With GGA-PBEsol, we obtain for the (110) surface of Sn5SSe4 (I4/mmm) (11.8 Å film) an ionization potential (IP) of 4.1 eV.